DFT results

Rb2SnZn2Te4 (C2/m) / HISS+SOC / calculated E$_g$ 1.1 eV
BiGaO$_3$ (P2$_1$/c), (001) facet, 15.1-Å-thick slab / GGA-PBEsol / calculated E$_g$ 3.0 eV
YGaI$_4$ (C2/m), freestanding sheet, 1L / HISS / calculated E$_g$ 2.4 eV
MoTe$_2$ (P$\bar{6}$m2) / HSE / calculated E$_g$ 1.3 eV; vs experimental value: MoTe2 (2H): band gap 1.0 eV (approximate value)
Zn4As5P3 (P1) / mBJ / calculated E$_g$ 1.8 eV
CaAg2In (Fm-3m), (110) surface, 9.8 Å film / GGA-PBEsol / calculated E$_g$ 0.0 eV
Sr$_2$Cu$_2$Zn (C2/m) / HISS / calculated E$_g$ 0.0 eV
Zr6AlAs2 (P-62m), (10-10) surface, 19.0 Å film / HSE / calculated E$_g$ 0.0 eV
Mn2FeGa (Fm-3m), (110) surface, 8.2 Å film / LDA / calculated E$_g$ 0.0 eV
HfZr3Mo2Ge4 (Amm2) / GGA-PBEsol / calculated E$_g$ 0.0 eV
VRh$_2$Ga (I4/mmm) / HISS / calculated E$_g$ 0.0 eV
Ti$_2$W$_3$ (R$\bar{3}$m), (0001) facet, 4.6-Å-thick slab / GGA-PBEsol / calculated E$_g$ 0.0 eV
InGa2AlO6 (C2/c) / HISS / calculated E$_g$ 5.0 eV
FePt4 (I4/m), (110) surface, 4.3 Å film / HISS / calculated E$_g$ 0.0 eV
Ta$_2$Nb$_2$C$_3$, (11$\bar{2}$0) thin film, about 8 Å thick, orientation given in the ordered crystal's axes, with tungsten in place of the outermost tantalum / HSE / calculated E$_g$ 0.0 eV
RbO$_2$ (C2/c) / GGA-PBEsol / calculated E$_g$ 0.0 eV
Pt$_2$CuAl (I4/mmm), (100) facet, 6.0-Å-thick slab / LDA / calculated E$_g$ 0.0 eV
MgAg$_3$Zn$_3$, (0001) thin film, about 9 Å thick, orientation given in the ordered crystal's axes, with copper in place of the outermost silver / HSE / calculated E$_g$ 0.0 eV
Co$_2$Ni$_3$Cu (P$\bar{3}$m1), (0001) facet, 6.1-Å-thick slab / r2SCAN+rVV10 / calculated E$_g$ 0.0 eV
ordered PbSnSe$_{0.5}$TeS$_{0.5}$ (Pm) / sX-LDA (remark: doubtful: the gap is so narrow that the bands may be crossed or inverted) / calculated E$_g$ 0.1 eV
TaMoN$_2$ (P$\bar{3}$m1), (11$\bar{2}$0) facet, 4.3-Å-thick slab / r²SCAN / calculated E$_g$ 0.0 eV
WSnS4 (Cm) / HSE / calculated E$_g$ 0.0 eV
Nb$_8$Ni (I4/mmm), (100) facet, 19.1-Å-thick slab / HISS / calculated E$_g$ 0.0 eV
BaPbHfZrO$_6$ (Cm) / LDA / calculated E$_g$ 3.4 eV
BaSrCrO$_4$ (P2$_1$/m), (010) facet, 5.8-Å-thick slab / HISS / calculated E$_g$ 4.1 eV
AlIn (Pmma) / HSE03 / calculated E$_g$ 0.0 eV
Ti$_2$Cu$_3$ (I4/mmm) / HISS / calculated E$_g$ 0.0 eV
Zr$_2$ZnAl (I4/mmm), (100) facet, 4.3-Å-thick slab / HSE / calculated E$_g$ 0.0 eV
Ca$_2$Ag$_2$Zn (C2/m) / HSE / calculated E$_g$ 0.0 eV
NbNi$_2$, (001) thin film, ca. 11 Å thick, in the ordered crystal's own setting / HSE / calculated E$_g$ 0.0 eV
GdNiAl (P$\bar{6}$2m), (10$\bar{1}$0) facet, 5.9-Å-thick slab / HISS / calculated E$_g$ 0.0 eV
ordered In$_{0.5}$Ga$_{0.5}$Se$_{0.5}$Te$_{0.5}$ (P6$_3$mc), freestanding sheet, N = 2 layers / LDA / calculated E$_g$ 0.9 eV